Computed values

At the r2SCAN+U+rVV10 level, TlAgMnBr4 (thallium silver manganese bromide) [P21/m, #11] shows a sizes of spin moments (with spin-orbit coupling, Mn) of 4.39 μB.